Calculations on hexagonal Zr₄InC₂S (P6̄m2) with r²SCAN yield a density of states at the Fermi level of 0.21 per eV per atom. With r²SCAN, we obtain for cubic ZrCo₃B (Pm3̄m) a density of states at the Fermi level of 0.28 per eV per atom. With r²SCAN, we obtain for monoclinic Hf₂CuP (P2₁/m) a density of states at the Fermi level of 0.51 per eV per atom. With r²SCAN, we obtain for cubic Li₂MgPb (Fm3̄m) a density of states at the Fermi level of 0.22 per eV per atom.